First-principles data

According to PBEsol on HSE06 geometries, Al on Hf's site next to Al on Zr's site in HfZrO4 (Pc) (polar orthorhombic phase, Hf and Zr in alternate (001) planes, charge -1, spin 1/2, about C1 symmetry, nucleus: Al with 6 O at 1.85 to 1.99 Å, part of the defect, 1.99 Å from the atom with the most spin) (remark: this charge is never the stable one) has a ²⁷Al nuclear quadrupole coupling constant (NQCC) of -5.04 MHz and a spin-up minus spin-down electron count in the atom's Voronoi cell of -0.007 electrons.
At the r2SCAN ΔSCF on r2SCAN+rVV10 geometries level, an N atom (bonded to 2 C and Hf, and to Hf of the surface; N-C 1.46 to 1.48 Å, N-Hf 2.34 Å, N-surface Hf 2.38 Å) of intact adsorbed HfCp(NMe2)3 on clean m-HfO2(-111) (surface coverage 0.76 nm⁻²) (remark: not checked against measurements) shows a nitrogen 1s core-electron binding-energy shift relative to N bonded to 2 C and Hf in gaseous HfCp(NMe2)3, averaged over 3 such atoms of 0.39 eV, a N 1s ΔE_i, initial-state part, relative to N bonded to 2 C and Hf in gaseous HfCp(NMe2)3, averaged over 3 such atoms of 1.47 eV and a final-state effect in the N 1s core-level binding energy shift with respect to N coordinated to 2 C and Hf in gas-phase (C5H5)Hf(NMe2)3, averaged over 3 such atoms of -1.08 eV.
At the DD-PBE0 on HSE06 geometries level, the germanium-magnesium pair (Ge_Al–Mg_Al) in α-Al2O3 (charge +1, spin 1/2, about C1 symmetry, nucleus: Ge with 6 O at 1.86 to 1.95 Å, part of the defect, 4.0 Å from the atom with the most spin) (remark: HSE06, which gave the structure, may spread the hole too far) shows a ⁷³Ge quadrupolar coupling constant of -6.57 MHz and a spin-up minus spin-down electron count in the atom's Voronoi cell of 0.000 electrons.
According to HISS, an O vacancy with added NH near the interface of Al2O3 on GaN(0001) (depth 0.8 Å in a-Al2O3 from interface 1 with the Ga face (0001) of GaN) (remark: one site in one model; a lower structure may be missing; not checked against measurements) has an E_pass with N2 and H2 molecules, E_F at midgap of GaN, negative means exothermic of -2.13 eV and a passivation reaction energy (negative if exothermic) from NH3, releasing H2 (Fermi level at mid-gap of GaN) of -0.91 eV.
At the r2SCAN on HSE06 geometries level, the sulfur-vacancy pair (S_O–V_O) in ZnO (charge +1, spin 1/2, about Cs symmetry, nucleus: O with 4 Zn at 1.94 to 1.99 Å, 4.73 Å from the atom with the most spin, mean of 2 alike) (remark: this charge is never the stable one) shows a ¹⁷O NQCC of -0.83 MHz and a spin-up minus spin-down electron count in the atom's Voronoi cell of 0.023 electrons.
According to optB86b-vdW on r2SCAN geometries, Zr migration by the vacancy mechanism in Ta2N (P-31m) (on Ta's site, paired with a vacancy of Ta) (remark: not checked against measurements; activation energies built on it missed their lab check) has an E_m in the (001) plane of 3.55 eV, an upper-bound activation energy for migration in three dimensions of 4.22 eV and an E_saddle,max (solute hops) − E_min (solute–vacancy pair) of 3.05 eV.
According to B3LYP-D4/C-PCM with no outer waters, aqueous [Cu(C3H4N2)3(H2O)2]²⁺ (square pyramidal, doublet, ligand bound by 3 ring N, protonated at ring N ×3; ligand, in any protonation state: imidazole) has a shortest bond length from Cu to the ligand's ring N of 1.986 Å, a longest bond length from Cu to the ligand's ring N of 2.004 Å, a length of the shortest Cu–OH₂ bond of 2.097 Å and a longest Cu–O(H2O) bond of 2.324 Å.
At the optB86b-vdW on r2SCAN geometries level, interstitial beryllium (Be_i) in WSi2 (I4/mmm, #139) (remark: not checked against measurements; may not be converged with the cell's size) shows a dissolution energy of Be, referenced to bulk Be of 2.38 eV.
At the DD-PBE0 on HSE06 geometries level, Ge on C's site next to N on C's site in C (Fd-3m) (charge 0, spin 1/2, about Cs symmetry, nucleus: Ge with 1 N at 1.73 Å and 3 C at 1.77 to 1.79 Å, part of the defect, 2.69 Å from the atom with the most spin) (remark: the isotropic part lacks core polarization) shows a ⁷³Ge isotropic HF parameter a of 0.86 MHz and a b(⁷³Ge) (hyperfine tensor with A∥ = a + 2b) of 0.23 MHz.
At the HISS level, H interstitial in an amorphous In-Hf mixed oxide (In:Hf = 5:1 by moles of metal) (155-atom cell, configuration 3, Fermi energy at the conduction band edge, ½H2 reference) (remark: a learned potential made the glass; the activation energy is too high, to judge by measurements on In-Ga-Zn oxides) shows an E_f + E_m (lowest formation energy, long-range migration barrier), q = +1 of 0.70 eV.
At the r2SCAN ΔSCF on HSE06 geometries level, a Si atom (bonded to 1 H at 1.45 Å, 1 O at 1.66 Å and 2 Si at 2.34 to 2.36 Å; bonded to the added H; 0.7 Å into the Si from the interface) at a regular Si-Si bond with added 2 H (charge 0; 1.2 Å into the amorphous SiO2 from the interface) in a stack of SiO2/Si(001) (remark: atoms' shifts narrowly missed their lab check; one small model of the interface; the frozen core made Si's shifts 12% too large in test molecules) shows a binding-energy shift of the Si 2p photoemission line from its mean position in the defect-free Si interior of 0.97 eV.
At the DFT-r2SCAN level, the Cl-doped (11-23)[1-100] symmetric tilt GB in hcp Ru (solute on the roomiest Ru site, 0.83 nm² of boundary per solute atom) (remark: this method missed its lab check) shows a segregation energy ΔE_seg from a bulk Ru substitutional site (negative if bound) of -1.74 eV.
According to G0W0@ωB97X-D3(BJ)//ωB97X-D3(BJ), gaseous RuMe2 (name: dimethylruthenium) (remark: not checked against measurements) has a vertical ionization energy from occupied level 7 (counted from the HOMO, degenerate levels as one) of 10.4 eV, a vertical ionization energy from occupied level 8 (counted from the HOMO, degenerate levels as one) of 10.7 eV, a vertical ionization energy from occupied level 9 (counted from the HOMO, degenerate levels as one) of 13.5 eV, a vertical ionization energy from occupied level 10 (counted from the HOMO, degenerate levels as one) of 13.8 eV and a vertical ionization energy from occupied level 11 (counted from the HOMO, degenerate levels as one) of 21.3 eV.
At the LAK on r2SCAN geometries level, boron-doped P6₃mc ZnO with 1.39% substitution on the zinc sublattice (5.9×10²⁰ dopant atoms/cm³) (without spin-orbit coupling, periodic arrangement of neutral dopant atoms, undoped bulk r2SCAN cell dimensions) (remark: not checked against measurements) shows a v_doped/v_undoped (band velocity at the Fermi surface, supercell folding corrected) of 0.99, a spectral weight retained by the unfolded band at E_F of 97 %, a boron admixture in the band at the Fermi energy of 0.3 % and a replaced-atom character of the undoped band at the Fermi surface of 0.7 %.
According to DFT-HSE06, the tantalum-vacancy pair (Ta_Zr–V_O) in monoclinic ZrO2 (P21/c, #14) (charge 0, spin 1/2, on the O site with 4 Zr at a mean 2.21 Å, about C1 symmetry, nucleus: Zr with 6 O at 2.08 to 2.22 Å, 3.34 Å from the atom with the most spin) (remark: hardly checked against measurements for such a metal; the isotropic part is numerically unsure by about 3 MHz; the isotropic part lacks core polarization) has a ⁹¹Zr isotropic hyperfine coupling constant of 14.9 MHz.
At the DFT-PBEsol level, the band of the Hf-O stretch of O bonded to C and Hf (one mode per cell) at the reacting site after the step Si-H* + Hf(MeCp)2Me(OMe) → Si-Hf(MeCp)2(OMe)* + CH4 on H-saturated Si(100)-2×1 (two H per dimer, one on each Si) (cell area 1.2 nm²) (remark: not checked against measurements; the product may have lower forms) shows an out-of-plane IR intensity per cell of 0.0 km/mol.
At the DFT-r2SCAN level, an O atom (bonded to 2 In and 2 Zn; 3.01 Å from the defect) at an O vacancy holding one H (charge -1; as H on metal; the missing O was bonded to 2 In and 2 Zn; nearest metals Zn at 1.8 Å, In at 1.8 Å, Zn at 2.3 Å, In at 2.3 Å and Zn at 3.3 Å) in amorphous In-Zn oxide (In:Zn = 2:1) (remark: not checked against measurements; a learned potential made the glass; the structure isn't a minimum in HSE06; it may ionize in a larger cell; metals trap two of the electrons, and in HSE06 such forms are almost never as stable as charge +1; without the cell's charged background, about 0.2 eV higher per unit of positive charge; with the core hole its sign may differ) shows an initial-state ΔBE(O 1s) vs. the O mean in the defect-free film of 0.12 eV and an initial-state contribution to the O 1s binding energy shift, referenced to the same atom with no defect present of 0.15 eV.
At the DFT-r2SCAN level, a Zn atom (bonded to 4 O; 3.80 Å from the defect) at an O vacancy holding one H (charge -1; as H on metal; the missing O was bonded to 4 In; nearest metals In at 1.5 Å, In at 2.1 Å, In at 2.2 Å, In at 2.5 Å and Zn at 3.7 Å) in a-In–Ga–Zn–O with cation ratio In:Ga:Zn = 5:1:6 (remark: not checked against measurements; a learned potential made the glass; it may ionize in a larger cell; metals trap two of the electrons, and in HSE06 such forms are almost never as stable as charge +1; without the cell's charged background, about 0.2 eV higher per unit of positive charge; with the core hole its sign may differ) shows an initial-state ΔBE(Zn 1s) vs. the Zn mean in the defect-free film of 0.02 eV and an initial-state contribution to the Zn 1s binding energy shift, referenced to the same atom with no defect present of 0.10 eV.
At the DFT-HSE06 level, interstitial O near the interface of monoclinic HfO2(001) on amorphous SiO2 (5.2 Å into the amorphous SiO2 from interface 2, bonded to 1 O + 2 Si at charge +1, bonded to 2 Si at charge -2) (remark: one site in one model) shows a total spin moment in charge state +1 of 1 Bohr magnetons, a nearest-neighbour distance of the O atom (O–O), q = +1 of 1.326 Å, an atomic charge of O in the intrinsic atomic orbital basis, charge state +1 of -0.33 e and a maximum on-site spin moment from Hirshfeld partitioning, on O, charge state +1 of 0.75 Bohr magnetons.
According to DFT-HSE06, an O vacancy with added Se near the interface of amorphous SiO2 on amorphous InGaZnO4 (0.8 Å into the amorphous InGaZnO4 from interface 1) (remark: one site in one model; a lower structure may be missing; includes a wider rearrangement of the stack; not checked against measurements) has an energy released on binding a free Se atom, with the Fermi level at the valence-band maximum of amorphous InGaZnO4 of 4.38 eV and an energy released on binding a free Se atom, with the Fermi level at mid-gap of amorphous InGaZnO4 of 1.75 eV.
At the B3LYP-D4/C-PCM level, the aqueous cleavage of the Si-N bond of SiF3-NHSiF3 (a cluster model of silicon nitride) by HF2⁻ (3 further explicit waters, etchant at 1 mol/L, associative path) (remark: this method missed its lab check; ωB97M-V's Si-N barriers are far below those from measured etch rates) shows a free energy difference at 25 °C between the two points that fix the ωB97M-V barrier (upper minus lower) of 41.4 kJ/mol.
At the r2SCAN on r2SCAN+rVV10 geometries level, a B atom (in BCl2; bonded to 2 Cl, and to N of the surface) of reacted BCl3 (split into BCl2 (on N) and Cl (on Si)) on bare β-Si3N4(10-10) (coverage 0.76 per nm²) (remark: other products may be lower; less sure, as electrons probably drifted into a level that the hole pulls down) shows a q_Bader(B) with the core hole (hole charge included) of 0.92 e and an adsorbate's uptake of Bader electrons in response to core ionisation (overstates the charge transfer) of 0.90.
At the r2SCAN with HSE06 band edges level, interstitial copper (Cu_i) in luzonite-type Ga3AlAs4 (atomically ordered alloy) (remark: a lower state may be missing) shows a most positive thermodynamically stable charge state of 1 e.
At the r2SCAN ΔSCF level, a Ga atom (neighbours O at 1.95, 1.98, 2.07, 2.12 and 2.13 Å; H at 1.71 Å; nearest metal Ga at 2.69 Å; 1.71 Å from the defect) at an O vacancy holding two H (charge 0; as two H on metals; the missing O was bonded to 3 Ga; nearest metals Ga at 1.7 Å, Ga at 1.9 Å, Ga at 2.1 Å, Zn at 2.9 Å and Ga at 3.0 Å) in amorphous Ga-Zn-O with Ga:Zn = 5:1 (remark: not checked against measurements; a learned potential made the glass) shows a core-electron binding energy shift ΔCEBE of Ga 2p from the Ga mean in the defect-free film of -0.22 eV.
According to RPBE, a single H adatom on bare NiAl(110) (remark: the same calculation in r2SCAN+rVV10 missed its lab check on barriers) has a surface migration energy by the hopping mechanism, easiest direction of 0.200 eV and a hopping diffusion barrier E_hop along the next-easiest direction after the easiest of 0.673 eV.
At the r2SCAN-D4/SMD//B3LYP-D4 with no outer waters level, the aqueous conversion of [Sn(H2PO4)2(OH)2(H2O)2] (octahedral, singlet, ligand bound by 2 phosphoryl O, protonated at phosphoryl O ×4) to [Sn(H2PO4)(H3PO4)(OH)3(H2O)] (octahedral, singlet, ligand bound by 2 phosphoryl O, protonated at phosphoryl O ×5) (balanced by liquid water; ligand, in any protonation state: phosphate) (remark: not checked against measurements) shows a standard Gibbs energy change (ΔG°, 25 °C) of 2.6 kJ/mol.
According to DFT-r2SCAN, an O atom (neighbours In at 2.17 Å (which has 4 O), In at 2.18 Å (5 O), In at 2.19 Å (6 O), In at 2.33 Å (6 O); 3.61 Å from the defect) at an O vacancy holding two H (charge 0; as two H on metals; the missing O was bonded to 2 In and 1 Zn; nearest metals Zn at 1.9 Å, In at 2.2 Å, In at 2.4 Å, Zn at 3.2 Å and In at 3.4 Å) in amorphous In-Zn oxide (In:Zn = 5:1) (remark: not checked against measurements; a learned potential made the glass; the structure isn't a minimum in HSE06; with the core hole its sign may differ) has an initial-state ΔBE(O 1s) vs. the O mean in the defect-free film of 0.18 eV and an initial-state contribution to the O 1s binding energy shift, referenced to the same atom with no defect present of 0.52 eV.
According to DLPNO-CCSD(T)/CBS//B3LYP-D4 plus ωB97M-V/SMD solvation, Si–Si bond breaking by F⁻ attack on Si(OH)3-SiH2SiH3 in water (cluster model for Si) (3 additional explicit H₂O, etchant at 1 mol L⁻¹, associative reaction path) (remark: this method missed its lab check; the change with temperature is unreliable) has a log10 of the pseudo-first-order Eyring rate constant per bond in s⁻¹ at 80 °C and 1 mol/L etchant of 4.0.
According to DFT-HSE06, Al on Sn's site next to Al on Sn's site in rutile SnO2 (P42/mnm) (in its lowest form at each charge) (remark: the supercell may bias an open shell's anisotropy; not checked against measurements) has a dΔE_f/dε for (001) in-plane biaxial strain (positive in tension), q = -1, ε_F = 0 at the VBM of 148 meV/% and a first derivative of the defect formation energy with respect to tensile strain, [100] uniaxial stress, q = -1, Fermi level pinned at the top of the valence band of 31 meV/%.
At the RPBE on r2SCAN geometries level, a cadmium atom occupying a niobium lattice site (Cd_Nb) in NbN (P-6m2, #187) (remark: not checked against measurements; a structure wasn't relaxed in its final electronic state) shows a defect formation energy of dissolved Cd, chemical potentials fixed by bulk Cd and bulk Nb of 5.07 eV.
According to RPBE//rev-vdW-DF2, Si2H6* dissociation to SiH3SiH2* + H* on the (111) face of Si-terminated CoSi2 carrying 3.6 CO per nm² (surface cell area 1.12 nm²) (remark: an adsorbed state may be short-lived) has an activation barrier for the back reaction starting from separately adsorbed products of 1.09 eV.
According to HSE06 on r2SCAN geometries, an O atom (bonded to 2 In and 2 Zn; 3.98 Å from the defect) at interstitial H (charge -1; as a hydroxyl; nearest metals Zn at 2.2 Å, Ga at 2.2 Å, In at 2.7 Å, Zn at 2.8 Å and Ga at 3.1 Å) in amorphous In-Ga-Zn oxide (In:Ga:Zn = 1:2:1) (remark: such values missed their lab check; a learned potential made the glass; metals trap two of the electrons, and in HSE06 such forms are almost never as stable as charge +1) has an oxygen-17 quadrupolar coupling C_Q of -2.21 MHz.